We ran DFT (LDA) on Pb2SnTiO6 (Fm-3m, No. 225) (+2.25% biaxial strain in the (001) plane) and found that its CBM effective mass is 0.27 m0.

We ran r2SCAN+D3(BJ) on C6H2Br2N2O (P212121, No. 19) (at 2 GPa) and found that its CBM effective mass is 3.35 m0.

When C12H16NiO2S8 (P-1, No. 2) (at 2 GPa) is calculated with r2SCAN+D3(BJ) (remark: doubtful), the CBM effective mass is 1.98 m0.

When ordered In0.6Ga0.4P (C2, No. 5) is calculated with DFT-PBEsol, the CBM effective mass is 0.07 m0.

When Y3NbO7 (Cmcm, No. 63) (+2.4% biaxial strain in the (001) plane) is calculated with r2SCAN+D3(BJ) (remark: doubtful), the CBM effective mass is 1.52 m0.

We ran hybrid DFT (HSE06) on K2TlPO4 (Imm2) (-0.75% biaxial strain in the (001) plane) (remark: doubtful) and found that its CBM effective mass is 1.02 m0.

We ran DFT (r2SCAN) on Ca2CN2H2 (P-3m1, No. 164) (on the lattice of Sr2CN2H2) and found that its CBM effective mass is 0.99 m0.

We ran DFT (LDA) on C7H3F2P (P21/m, No. 11) and found that its CBM effective mass is 2.63 m0.

We ran DFT-PBEsol on CuAgAl2S2Te2 (C2, No. 5) (P1 order with 50% unlike pairs) and found that its CBM effective mass is 0.17 m0.

When Li4H16As3PC4O12 (P1, No. 1) is calculated with TASK, the CBM effective mass is 0.83 m0.

We ran HISS on Al3Cu3SeS5 (P31m, No. 157) and found that its CBM effective mass is 0.33 m0.

We ran MS0 on InGa4AlSb6 (Pmm2, No. 25) (remark: doubtful: the gap is so narrow that the bands may be inverted) and found that its CBM effective mass is 0.02 m0.

We ran HSEsol+SOC on NaBa4Ta3O12 (Im-3m, No. 229) (+3% shear strain between [110] and [001]) (remark: doubtful: the result may have an error that comes from the set-up or the analysis) and found that its CBM effective mass is 0.75 m0.

We ran DFT (LDA) on C2N2O6S2 (C2/c) (at 3 GPa) and found that its CBM effective mass is 3.08 m0.

We ran DFT (r2SCAN) on Cs2HfBr5I (I4mm, No. 107) (+2% biaxial strain in the (110) plane, other dimensions held) (remark: doubtful) and found that its CBM effective mass is 1.65 m0.

We ran hybrid DFT (HSE06) on InP (+6.75% shear strain between [001] and [110]) and found that its CBM effective mass is 0.08 m0. As measured, unstrained InP (F-43m) has an electron mass of 0.077 m_e (conductivity).

When RuO4 (C2/c, No. 15) (+2% biaxial strain in the (001) plane, other dimensions held) is calculated with rev-vdW-DF2, the CBM effective mass is 2.47 m0.

We ran DFT (r2SCAN) on AgHF2 (P63/mmc, No. 194) (+2.4% biaxial strain in the (0001) plane, other dimensions held) and found that its CBM effective mass is 0.58 m0.

We ran DFT-PBEsol on NaSeO2F (P21/m, No. 11) and found that its CBM effective mass is 1.67 m0.

When CaSnO3 (R-3, No. 148) (+1.5% shear strain between [0001] and [1-100]) is calculated with GLLB-SC, the CBM effective mass is 0.45 m0.

We ran DFT-PBEsol on SrTi3O7 (P21/m, No. 11) (+2% uniaxial strain along [100]) and found that its CBM effective mass is 1.51 m0.

We ran DFT-PBEsol on NaHgSe (C2/m, No. 12) (remark: doubtful) and found that its CBM effective mass is 0.21 m0.

When BaSrCa2Sb2O (I4mm) is calculated with DFT (r2SCAN), the CBM effective mass is 0.21 m0.

When AlN (Fm-3m, No. 225) (+0.75% uniaxial strain along [001]) is calculated with DFT (r2SCAN), the CBM effective mass is 0.40 m0.

We ran AM05 on Ga7P3As3Sb (Imm2) and found that its CBM effective mass is 0.06 m0.

We ran WC on Li2BaNb2O7 (I4/mmm) and found that its CBM effective mass is 0.40 m0.

We ran hybrid DFT (HSE06) on ScInBr6 (Fm-3m) and found that its CBM effective mass is 0.25 m0.

We ran DFT (r2SCAN) on MgCN2 (R-3m) (-0.5% biaxial strain in the (11-20) plane) (remark: doubtful) and found that its CBM effective mass is 0.95 m0.

When C23H12F3NO6Se4 (P-1, No. 2) (on the lattice of C23H12F3NO6S4) is calculated with r2SCAN+D3(BJ) (remark: doubtful), the CBM effective mass is 5.89 m0.

We ran r2SCAN+D4 on C8H12S4 (P-1, No. 2) (at 1.5 GPa) (remark: doubtful) and found that its CBM effective mass is 2.06 m0.

We ran DFT (r2SCAN) on AgZnGaS3 (Cm) (-2% biaxial strain in the (001) plane) and found that its CBM effective mass is 0.19 m0.

When LaGaN2 (P3121, No. 152) (-3.6% uniaxial strain along [0001], other dimensions held) is calculated with DFT (r2SCAN), the CBM effective mass is 1.16 m0.